DFT results

Task: estimate the DFT (PBEsol) result for Y₄AsSe₃ (space group P6₃/mmc, no. 194).
Answer: volume 23.7 Å³ per atom